Relaxed structures from a DFT study of the aqueous cleavage of the Si-O bond of SiF3-OSiH3 (a cluster model of SiO2) by OH⁻; 6 further explicit waters

They can include metastable forms and fragments. Learned potentials proposed many of the starting structures.

The reactants' complex (3 F, 16 H, 8 O and 2 Si atoms, charge -1, singlet), relaxed in B3LYP-D4 in a continuum of water:
29
pbc="F F F"
F 0.515 0.749 -1.329
Si -0.643 0.852 -2.407
F -0.941 -0.566 -3.051
F 0.045 1.654 -3.606
O -1.91 1.689 -1.965
Si -3.174 1.943 -0.911
O -1.59 -0.725 -0.37
O -0.961 0.054 2.137
O 0.461 -2.664 -0.444
O 2.858 -1.325 -0.867
O 2.644 0.065 1.314
O 1.07 -1.822 2.257
O 0.913 1.981 1.494
H -4.135 0.825 -1.01
H -3.812 3.203 -1.348
H -2.653 2.082 0.464
H -2.447 -1.177 -0.374
H -0.382 0.831 1.934
H -0.304 -0.668 2.297
H -0.251 -1.989 -0.497
H 1.293 -2.188 -0.68
H 3.584 -1.954 -0.748
H -1.441 -0.432 0.57
H 2.841 -0.768 -0.009
H 3.48 0.226 1.774
H 1.729 -1.115 1.954
H 0.835 -2.28 1.424
H 1.64 1.262 1.413
H 0.736 2.258 0.583

The products' complex (3 F, 16 H, 8 O and 2 Si atoms, charge -1, singlet), relaxed in B3LYP-D4 in a continuum of water:
29
pbc="F F F"
F -1.941 1.768 -0.414
Si -2.123 0.069 -0.526
F -2.372 -1.62 -0.679
F -3.749 0.276 -0.422
O 0.465 -2.235 0.845
Si 0.307 -3.474 -0.241
O -1.255 -0.117 0.877
O 2.266 -0.384 0.315
O -0.629 1.314 3.079
O 0.58 2.967 -0.513
O 1.303 0.741 -2.044
O -1.384 0.117 -2.034
O 1.765 1.912 1.785
H 0.19 -2.97 -1.632
H 1.489 -4.375 -0.176
H -0.904 -4.237 0.134
H 1.998 -0.047 -0.57
H -0.819 -0.994 0.979
H 0.975 1.726 2.343
H -0.945 0.84 2.269
H 1.681 0.68 -2.934
H 0.972 2.32 -1.138
H -0.34 2.648 -0.419
H 2.123 0.391 0.914
H 0.349 0.501 -2.134
H -1.385 -0.747 -2.474
H -1.183 2.106 3.141
H 1.184 -1.549 0.67
H 1.383 2.372 1

An intermediate (3 F, 16 H, 8 O and 2 Si atoms, charge -1, singlet), relaxed in B3LYP-D4 in a continuum of water:
29
pbc="F F F"
F -0.435 -3.291 1.478
Si -0.21 -1.829 0.762
F -0.683 -2.536 -0.73
F 0.265 -1.21 2.285
O 1.309 -1.494 0.142
Si 2.052 -2.007 -1.248
O 0.355 2.371 -0.747
O -1.415 1.897 1.358
O 2.311 1.09 0.776
O -1.45 -0.73 0.705
O 0.721 1.396 3.086
O -2.805 -0.364 -1.624
O -0.628 0.827 -2.759
H 1.412 -1.436 -2.457
H 3.447 -1.509 -1.172
H 2.063 -3.485 -1.337
H 1.12 1.944 -0.293
H -2.314 2.214 1.528
H -0.352 2.336 -0.065
H 1.882 1.318 1.632
H 2.022 0.167 0.621
H -1.494 0.924 1.178
H -1.976 -0.704 -0.135
H 0.589 0.433 2.978
H -0.053 1.765 2.607
H -2.053 0.091 -2.085
H -3.48 0.321 -1.507
H -0.222 1.371 -2.033
H 0.021 0.131 -2.943

An intermediate (3 F, 16 H, 8 O and 2 Si atoms, charge -1, singlet), relaxed in B3LYP-D4 in a continuum of water:
29
pbc="F F F"
F 0.27 -2.449 2.582
Si -0.542 -2.145 1.199
F -2.149 -1.856 1.153
F -0.851 -3.797 1.024
O 0.353 -2.065 -0.189
Si 0.919 -3.251 -1.211
O -0.339 -0.4 1.544
O 1.955 0.651 1.536
O 0.522 0.359 -1.758
O -0.456 3.598 0.684
O 1.533 2.301 -0.32
O -1.992 1.357 0.729
O -2.13 0.782 -1.95
H 1.786 -2.565 -2.194
H -0.201 -3.915 -1.917
H 1.713 -4.251 -0.461
H 2.127 1.134 2.358
H 0.613 0.02 1.572
H 1.852 1.378 0.785
H 0.529 -0.393 -1.138
H 0.363 3.163 0.251
H -1.486 2.214 0.723
H -0.779 4.244 0.039
H 2.309 2.769 -0.658
H 0.938 1.127 -1.244
H -1.015 0.298 1.19
H -2.154 1.157 -0.226
H -2.541 -0.072 -2.151
H -1.148 0.606 -1.95

An intermediate (3 F, 16 H, 8 O and 2 Si atoms, charge -1, singlet), relaxed in B3LYP-D4 in a continuum of water:
29
pbc="F F F"
F -3.101 -0.237 0.819
Si -1.764 0.713 0.33
F -2.503 2.11 0.994
F -2.508 1.056 -1.164
O -0.968 -0.7 -0.361
Si -1.491 -2.251 -0.294
O -0.376 1.826 -0.29
O 1.982 1.976 0.887
O 1.288 -0.577 -1.818
O 0.427 1.795 -2.837
O 2.794 -0.593 0.542
O -0.875 0.482 1.813
O 0.962 -1.314 2.453
H -2.766 -2.467 -1.026
H -1.652 -2.755 1.094
H -0.449 -3.08 -0.956
H 0.497 1.843 0.205
H -0.175 1.849 -1.267
H -0.268 1.664 -3.5
H 1.311 -1.382 -2.357
H 0.439 -0.626 -1.297
H 0.815 0.899 -2.685
H 1.895 2.14 1.838
H 2.36 1.059 0.815
H 2.345 -0.681 -0.328
H -1.153 1.086 2.514
H 2.156 -0.973 1.196
H 0.548 -2.19 2.46
H 0.23 -0.672 2.22

An intermediate (3 F, 16 H, 8 O and 2 Si atoms, charge -1, singlet), relaxed in B3LYP-D4 in a continuum of water:
29
pbc="F F F"
F 1.364 0.091 -0.849
Si 1.145 1.336 0.334
F 0.864 2.64 1.437
F 2.761 1.881 0.074
O -0.513 0.708 0.68
Si -1.461 1.104 1.964
O 1.737 0.294 1.629
O 0.676 -2.039 2.264
O 1.106 -2.56 -0.408
O -0.816 1.393 -2.981
O -1.824 -0.202 -1.262
O 0.558 2.353 -0.993
O -1.306 -2.703 -1.538
H -2.608 0.157 1.953
H -0.762 0.971 3.264
H -2.017 2.478 1.861
H 1.27 -2.458 2.905
H -0.389 -2.742 -1.139
H -0.235 1.801 -2.258
H 1.272 -1.611 -0.604
H 1.085 -1.142 2.071
H -0.204 0.985 -3.613
H -1.47 0.348 -2.055
H -1.257 0.13 -0.444
H 0.95 -2.553 0.567
H 0.202 3.19 -0.665
H 2.7 0.322 1.687
H -1.625 -1.196 -1.42
H -1.203 -2.978 -2.462

An intermediate (3 F, 16 H, 8 O and 2 Si atoms, charge -1, singlet), relaxed in B3LYP-D4 in a continuum of water:
29
pbc="F F F"
F 0.733 2.354 -0.84
Si 1.328 1.322 0.42
F 0.913 2.547 1.546
F 2.88 1.968 0.226
O -0.56 0.795 0.662
Si -1.579 1.407 1.847
O 1.773 0.251 1.712
O 0.528 -2.016 2.405
O 1.195 -2.606 -0.243
O -0.766 1.672 -3.001
O -1.789 -0.237 -1.306
O 1.512 0.025 -0.701
O -1.072 -2.84 -1.68
H -1.901 2.832 1.615
H -2.823 0.608 1.744
H -0.969 1.21 3.176
H -0.422 -1.858 2.499
H -0.214 -2.829 -1.172
H -0.18 1.987 -2.279
H 1.358 -1.642 -0.43
H 0.923 -1.13 2.171
H -0.166 1.395 -3.71
H -1.525 -1.17 -1.514
H -1.018 0.323 -0.138
H 0.921 -2.594 0.701
H 1.26 0.251 -1.606
H 1.952 0.731 2.531
H -1.465 0.325 -2.05
H -0.828 -3.081 -2.586
